Computed values

We ran DFT-PBEsol on Ag5Ge2 (space group R-3m) (-1% biaxial strain parallel to (10-10)) and found that its out-of-plane strain ε_⊥ for the (10-10) orientation is 1.568 %.
When CdMnAsCl (space group R3m) (-2% biaxial strain parallel to (10-10)) is calculated with DFT-PBE (remark: not the ground state), the out-of-plane strain ε_⊥ for the (10-10) orientation is 2.796 %.
We ran DFT-PBE on Zr4C3N (space group R-3m) (+0.8% biaxial strain in the (10-10) plane) and found that its out-of-plane strain ε_⊥ for the (10-10) orientation is -0.400 %.
When Ti2C (space group R-3m) (-1% biaxial strain in the (10-10) plane) is calculated with DFT-PBEsol, the out-of-plane strain ε_⊥ for the (10-10) orientation is 0.571 %.
We ran DFT-PBEsol on Mg2Zn3O5 (space group R3m) (-3% biaxial strain in the (10-10) plane) and found that its out-of-plane strain ε_⊥ for the (10-10) orientation is 3.227 %.
We ran DFT-PBE on SiGe (space group R-3m) (+2% biaxial strain in the (10-10) plane) and found that its out-of-plane strain ε_⊥ for the (10-10) orientation is -0.889 %.
When Ta4MoC5 (space group R-3m) (+0.75% biaxial strain parallel to (10-10)) is calculated with DFT-PBEsol, the out-of-plane strain ε_⊥ for the (10-10) orientation is -0.523 %.
We ran DFT (LDA) on Cs2CdSe2O6 (space group R-3m) (-0.75% biaxial strain parallel to (10-10)) and found that its out-of-plane strain ε_⊥ for the (10-10) orientation is 0.602 %.
When CoAuIn4 (space group R-3m) (-1.2% biaxial strain in the (10-10) plane) is calculated with DFT-PBE, the out-of-plane strain ε_⊥ for the (10-10) orientation is 1.233 %.
When Y3ScO6 (space group R3) (+0.5% biaxial strain parallel to (10-10)) is calculated with DFT-PBEsol, the out-of-plane strain ε_⊥ for the (10-10) orientation is -0.415 %.
When ScAlN2 (space group R3m) (+1.5% biaxial strain parallel to (10-10)) is calculated with DFT-PBEsol, the out-of-plane strain ε_⊥ for the (10-10) orientation is -1.250 %.
When Ga2Al3As5 (space group R3m) (-1.5% biaxial strain parallel to (10-10)) is calculated with DFT-PBE, the out-of-plane strain ε_⊥ for the (10-10) orientation is 0.919 %.